Computed values

| formula | symmetry | system | theory | remark | result |
|---|---|---|---|---|---|
| AgHg2GaS4 | I-42m | +2% biaxial strain in the (001) plane, other dimensions held | r2SCAN+SOC | - | energy relative to the unstrained cell 7.635 meV/atom; mean in-plane stress, positive in tension 2.479 GPa |
| YSH | P-6m2 | +1.6% biaxial strain in the (11-20) plane | PET-OMat-S (machine-learned potential) | - | volume 15.6 Å³/atom |
| Zr4Si2CN | P-3m1 | -1.5% biaxial strain in the (0001) plane | DFT (PBEsol) | - | volume 15.2 Å³/atom |
| hexagonal ScCuSi | P6$_{3}$/mmc | biaxial ε$_{∥}$ = +0.8%, (0001) plane | HSE06 hybrid DFT | without LO-TO splitting | top optical phonon 339 cm-1 |
| ScZn3GaSe6 | R3m | - | HSE06+D3(BJ) | - | energy of formation -1.00 eV/atom |
| trigonal AlPSiS | P3m1 | - | PET-MAD-S 1.6+D3(BJ) (machine-learned potential) | - | shear modulus (Hill average) 22.60 GPa; Young's modulus (Hill average) 56.23 GPa; elastic constant C11 148.4 GPa; elastic constant C12 37.96 GPa; elastic constant C13 16.09 GPa; elastic constant C33 22.64 GPa |
| rhombohedral BaAgCl$_{6}$ | R$\bar{3}$m | - | DFT (PBEsol) | - | bulk modulus 29 GPa |
| Sr3Al2As4 | C2/c | at 1 GPa | DFT (PBEsol) | without LO-TO splitting | top optical phonon 351 cm-1 |